Crystal; Symmetry; Case; Method; Remark; Result
monoclinic hafnium(IV) oxide; -; W_Hf–H_i complex, net spin 2 μB at charge -1 and 1 μB at charge -2, in a metastable form at charge -1; r²SCAN; such energies were too low in their lab check; E_abs for electron photoemission to the conduction band from q = -2 (vertical) 1.99 eV
the reaction Si(CH3)(OC(CH3)(CHC(CH3)(O)))* → SiOC(CH3)(CHC(CH3)(O))* + CH3* on Pt(111); -; -; r²SCAN+rVV10//rev-vdW-DF2; "the same calculation in rev-vdW-DF2 missed its lab check; the barrier may be too low, as DFT didn't follow the whole path"; energy barrier for the surface reaction from the adsorbed initial state 1.26 eV
Ga2O3 (amorphous); -; O atom (bonded to 3 Ga at 1.80 to 2.03 Å), defect-free, quenched sample 8; LAK on r²SCAN geometries; "such values missed their lab check; a learned potential made the glass"; oxygen-17 quadrupolar coupling C_Q 4.63 MHz
the second intermediate in the aqueous cleavage of the Si-O bond of Si(OH)F2-OH by water; -; "3 further explicit waters, in pure water, associative path; at this point: adduct"; ωB97M-V/SMD//B3LYP-D4; -; "Si-O Wiberg bond order (bond to the leaving group) 0.64; IAO atomic charge at the Si centre 1.96 e; IAO charge q(O) of the leaving atom -0.86 e"
hydroxylated MgO (111) facet (initially 13.1 bridging OH/nm²) at a surface uptake of 6.6 HCl/nm²; -; removal of one surface atom as MgCl2(g), 0.92 nm² cell; RPBE//r²SCAN+rVV10; "not checked against measurements; a rebuilt layer, which a real surface needn't reach; an upper bound"; E_removal (easiest site found, any ligands from the surface) 1.71 eV
Ru(0001), with a quarter layer of O in hcp hollows (2×2); -; "C atom (bonded to 3 H and C; one of 12 alike) of intact adsorbed Hf(OtBu)4, coverage 0.57 per nm²"; RPBE ΔSCF on r²SCAN+rVV10 geometries; "not checked against measurements; a bond of the surface opens"; core-level C 1s binding-energy shift (relative to C bonded to 3 H and C in gaseous Hf(OtBu)4, after adding the adsorbate-free surface's work function) -0.23 eV
slab model of the orthorhombic Pca21 Hf0.5Zr0.5O2 (010) surface (free-standing, 6 cation layers); -; polar axis c, Hf and Zr in alternate planes, 2×1 cell, bare, doped with 2 N for O and 1 O vacancy per 53 Å² cell, dopants in the outermost cation layer; r²SCAN+rVV10; not checked against measurements; "⟨CN⟩(N–cation) 4; average bond length around nitrogen 2.135 angstrom; average Bader charge on the nitrogen atoms -1.64 e; nearest-neighbor N–N distance 5.03 angstrom; shortest N–vacancy distance d(N–V_O) 4.06 angstrom; change in bond vectors far from the dopant atoms (mean) 0.13 angstrom"
Si(111), with one CH3 on each top Si atom; -; "F atom (in ClF, which has no bond to the surface; bonded to Cl) of reacted ClF3 (split into ClF (with no bond to the surface), CH3F (with CH3 from the slab, with no bond to the surface) and F (on Si)), coverage 0.87 per nm²"; r²SCAN ΔSCF on r²SCAN+rVV10 geometries; "not checked against measurements; other products may be lower"; F 1s initial-state CLS relative to the F bonded to Cl in the free ClF3 molecule, mean of 3 such atoms -0.67 eV
3C-carborundum; F-43m, no. 216; Re_Si defect, charge +1, 2 unpaired electrons, no free-carrier scattering; PBEsol (partly with r²SCAN force constants) + T-matrix and Boltzmann transport; "the same calculation in r2SCAN missed its lab check on dopants that give free carriers; the defect's scattering is probably a little low; leaves out scattering by the defect's spin or reorientation"; "lattice thermal conductivity (LTC) with 1 × 10^17 defects/cm^3 at room temperature 477 W/m·K; phonon heat conductivity for 1 × 10¹⁸ defects per cubic centimetre at room temperature 446 W/m·K; κ_ph (T = 300 K, n_def = 1 × 10¹⁹ cm⁻³) 344 W/m·K; κ_latt(300 K) at a defect concentration of 1×10²⁰ cm⁻³ 157 W/m·K"
clean Pd(111); -; "Mg atom (in C5H5Mg; bonded to 5 C, and to 3 Pd of the surface) of reacted MgCp2 (split into C5H5Mg (on Pd) and C5H5 (on Pd)), coverage 0.95 per nm²"; RPBE ΔSCF on r²SCAN+rVV10 geometries; "its lab check passed, but had no case like this; its calibration, in a metal, may not carry over; other products may be lower"; Mg 2p3/2 binding energy (referenced to the Fermi level, calibrated to one measured line) 49.37 eV
amorphous Si3N4 with 4.3 F and 4.3 NH per nm²; -; etch step (*N)3SiF + FNO(g) → (*N)2SiF2 + *N(NO) (FNO breaking the Si-N back bond), at the Si that starts bonded to F at 1.58, N at 1.73, N at 1.77 and N at 1.80 Å, whose 1.77 Å bond breaks, 1.16 nm² cell; r²SCAN+rVV10; "one patch of a glass that a learned potential made; one site of one small amorphous model; the surface is metastable, as it has a lower form"; calculated electronic band gap of the thin slab prior to the step, with surface states included 4.04 eV
the aqueous equilibrium [Ga(H2PO4)2(H2O)4]⁺ + H2PO4⁻ ⇌ [Ga(H2PO4)3(H2O)3] + H2O; -; ligand, in any protonation state: phosphate; ωB97M-V/SMD//B3LYP-D4 with no outer waters; "this method missed its lab check; the method's mean absolute error on like measurements is 9.3 log units; a structure keeps a stray imaginary mode"; "log K for binding at 25 °C 9.0; standard free energy of reaction (ΔG°_r, 25 °C) -51.6 kJ mol⁻¹"